We ran HSE06 hybrid DFT on an Ar_i center in FeSi-type RuSi [P213] (remark: this charge state isn't settled) and found that its nearest-neighbour Ar–Ru distance, charge state -1 is 2.16 Å and its nearest-neighbour Ar–Ru distance, charge state -2 is 2.17 Å.